DFT results

## PbSnSSe (R3m), (11-20) surface, 8.4 Å film
LDA results
remark: doubtful: it includes the strain energy of another functional's geometry
surface energy per unit area: 0.49 J/m^2

## 4H-elemental silver, (0001) surface, d_slab = 16.3 Å
SCC-DFTB (tight binding) results
surface energy per unit area: 1.06 J/m^2
measured: Ag (Fm-3m): mean surface energy = 1.14 J/m²